Sr$_2$La$_2$O$_5$ (Cmce, No. 64) (gap: HSE06, wavelength: 2000, pitch: 900, height: 1000) was studied in Meep, on r2SCAN+rVV10 with the gap of HSE06, where its efficiency of a flat lens's zone at 2000 nm equals 25.6 %.
Cu2Nb4O11 (Cc) (gap: HSE06, wavelength: 2000, pitch: 900, height: 1000) was studied in Meep, on r2SCAN with the gap of HSE06, where its efficiency of a flat lens's zone at 2000 nm equals 55.9 %.